Compound & Symmetry & Functional & Remark & Result & measured \\
\hline
Ta (110) (Im$\bar{3}$m)/Si$_3$N$_4$ (10$\bar{1}$0) (P31c) & - & r²SCAN+rVV10 & - & shortest distance across 2.14 Å; interface dipole -0.718 eV & - \\
Pt/AlAs (001) Schottky junction & - & r²SCAN with HSE06 band edges & this method failed a lab check: a barrier's change between two contacts on one III–V crystal; this method failed a lab check: a barrier's change between two nitrides or other such compounds on Si or Ge & electron barrier 1.04 eV; hole barrier 0.954 eV & Pt on AlAs: Schottky barrier for electrons 1 eV (300 K, n-type) \\
Bi$_2$Se$_3$/SiH van der Waals heterostructure & - & HSE06 with r²SCAN's spin-orbit shift & - & calculated lower sheet's gap 2.91 eV; calculated upper sheet's gap 0.915 eV & - \\
monolayer PdSe2 on Sb(01-12) & - & r²SCAN+rVV10 with HSE06 band edges & this method failed a lab check: a barrier's change between two contacts, against spectra & electron barrier 0.752 eV; hole barrier 1.49 eV & - \\
HoTe (100) (Fm$\bar{3}$m)/CrSi$_2$ (10$\bar{1}$0) (P6$_2$22) & - & r²SCAN+rVV10 & - & shortest distance across 2.56 Å & - \\
Fd-3m C(110) on Pca21 ZrO2(100), fit 4 & - & r²SCAN+rVV10 with HSE06 band edges & - & valence offset (film less substrate) 2.22 eV; conduction offset (film less substrate) 2.02 eV & - \\
GaAs/Al$_{0.9375}$Ga$_{0.0625}$As$_{0.9375}$P$_{0.0625}$ heterojunction, coherently strained to (110)-oriented GaAs & - & HSE06+SOC & - & electron barrier from the first layer into the second 0.101 eV; hole barrier from the first layer into the second 0.575 eV; calculated first layer's gap 1.30 eV; calculated second layer's gap 1.98 eV & - \\
Im-3m Fe(111) on Fm-3m Ir(111) & - & r²SCAN+rVV10 & - & work of separation 4.73 J/m²; shortest distance across 2.37 Å; contact potential -1.70 eV & - \\
Pb (110) (Fm$\bar{3}$m) on InI (010) (Cmcm) & - & r²SCAN+rVV10 with HSE06 band edges & this method failed a lab check: a barrier's change between two metals on one substrate & electron barrier 0.540 eV; hole barrier 0.876 eV & - \\
P63/mmc Ta2AlC(0001) on P63/mmc Ru(10-10), fit 3 & - & r²SCAN+rVV10 & - & work of separation 6.28 J/m²; shortest distance across 2.55 Å; contact potential 0.141 eV & - \\
BaO (100) (Fm$\bar{3}$m)/CuSbS$_2$ (001) (Pnma) & - & r²SCAN+rVV10 & - & work of separation 0.798 J/m²; shortest distance across 1.94 Å; interface dipole -2.21 eV & - \\
AlSb/InSb heterojunction, coherently strained to (001)-oriented InAs$_{0.4375}$Sb$_{0.5625}$ & - & HSE06+SOC & - & electron barrier from the first layer into the second -0.623 eV; hole barrier from the first layer into the second -0.469 eV; calculated first layer's gap 1.21 eV; calculated second layer's gap 0.116 eV & - \\
GeTe (111) (Fm$\bar{3}$m)/Ge$_2$Sb$_2$Te$_5$ (0001) (P$\bar{3}$m1) & - & r²SCAN+rVV10 & - & work of separation 0.487 J/m²; shortest distance across 3.14 Å; interface dipole 0.196 eV & - \\
ZrGe (001) (Pnma)/YNi$_2$ (110) (Fd$\bar{3}$m) & - & r²SCAN+rVV10 & - & work of separation 3.18 J/m²; shortest distance across 2.21 Å; contact potential -0.207 eV & - \\
Co (0001) coating on In$_2$O$_3$ (110) (bixbyite type) & - & r²SCAN+rVV10 & - & spacing 1.53 Å & - \\
tetragonal In$_2$AlP$_3$ & I$\bar{4}$m2 & HSE06 & - & calculated band gap 2.16 eV & - \\
C2/c Y2SiO5(10-1) on I41/a HfGeO4(112) & - & r²SCAN+rVV10 with HSE06 band edges & - & valence offset (film less substrate) -0.869 eV; conduction offset (film less substrate) -0.552 eV & - \\
V$_2$AlC (0001) (P6$_3$/mmc) on ZnS (111)B (F$\bar{4}$3m), coincidence cell 2 & - & r²SCAN+rVV10 with HSE06 band edges & this method failed a lab check: a barrier's change between two metals on one substrate & electron barrier 1.23 eV; hole barrier 2.17 eV & - \\
LaSi/AlGaSb$_2$ (001) Schottky junction & - & r²SCAN with HSE06 band edges & this method failed a lab check: a barrier's change between two contacts on one III–V crystal; this method failed a lab check: a barrier's change between two nitrides or other such compounds on Si or Ge & electron barrier 0.0903 eV; hole barrier 0.758 eV & - \\
P21/m TaSe3(001) on Pca21 ZrO2(110) & - & r²SCAN+rVV10 with HSE06 band edges & this method failed a lab check: a barrier's change between two metals on one substrate & electron barrier 2.31 eV; hole barrier 3.19 eV & - \\
Pm-3m TiRu(110) on F-43m ZnTe(110) & - & r²SCAN+rVV10 & this method failed a lab check: work of separation & work of separation 1.98 J/m² & - \\
Pd(111) on MgAl2O4(001) (spinel structure) & - & r²SCAN+rVV10 & - & spacing 2.41 Å & - \\
InAs$_{0.5}$P$_{0.5}$/InAs heterojunction, coherently strained to (001)-oriented InAs$_{0.75}$P$_{0.25}$ & - & HSE06+SOC & - & electron barrier from the first layer into the second -0.235 eV; hole barrier from the first layer into the second -0.197 eV; calculated first layer's gap 0.740 eV; calculated second layer's gap 0.308 eV & - \\
CaHCl (001) (P4/nmm)/CuGaSe$_2$ (110) (I$\bar{4}$2d) & - & r²SCAN+rVV10 with HSE06 band edges & - & valence offset (film less substrate) -1.75 eV; conduction offset (film less substrate) 1.81 eV & - \\
Bi$_2$Te$_3$/Sb$_2$Te$_3$ van der Waals heterostructure & - & HSE06 with r²SCAN's spin-orbit shift & - & calculated lower sheet's gap 0.718 eV & - \\
Os (10$\bar{1}$0) (P6$_3$/mmc) on NbBO$_4$ (100) (I4$_1$/amd), coincidence cell 2 & - & r²SCAN+rVV10 with HSE06 band edges & this method failed a lab check: a barrier's change between two metals on one substrate & electron barrier 1.02 eV; hole barrier 3.28 eV & - \\
SrO (100) (Fm$\bar{3}$m)/CsPbBr$_3$ (010) (Pnma) & - & r²SCAN+rVV10 & - & work of separation 0.579 J/m²; shortest distance across 2.24 Å; interface dipole -1.69 eV & - \\
In$_{0.5625}$Ga$_{0.4375}$P/Ge heterojunction, coherently strained to (110)-oriented GaAs & - & HSE06+SOC & this method failed a lab check: barrier for electrons & electron barrier from the first layer into the second -0.180 eV & - \\
HfN (100) (Fm$\bar{3}$m)/Rb$_2$TeCl$_6$ (100) (Fm$\bar{3}$m) & - & r²SCAN+rVV10 & - & shortest distance across 2.48 Å; interface dipole -1.79 eV & - \\
Au(001) on Na2O(110) (antifluorite structure) & - & r²SCAN+rVV10 & - & spacing 2.42 Å & - \\
CuAl$_2$ (101) (I4/mcm) on HfSe$_3$ (101) (P2$_1$/m) & - & r²SCAN+rVV10 with HSE06 band edges & this method failed a lab check: a barrier's change between two metals on one substrate & electron barrier 0.851 eV; hole barrier -0.0245 eV & - \\
I-43d Sc4C3(100) on I4/mmm Ca2ZnN2(001) & - & r²SCAN+rVV10 & - & work of separation 1.85 J/m²; shortest distance across 2.05 Å; interface dipole 1.96 eV & - \\